Computed values

We ran optB86b-vdW on greenockite (cadmium(II) sulfide) (uniaxial strain ε = -0.75% along [1-100]) and found that its energy relative to the unstrained cell is 0.239 meV/atom and its uniaxial stress, positive in tension is -0.321 GPa.
When smithsonite (ZnCO3) (space group R-3c) (-2% biaxial strain in the (11-20) plane) is calculated with r2SCAN, the energy relative to the unstrained cell is 5.526 meV/atom and the mean in-plane stress, positive in tension is -4.891 GPa.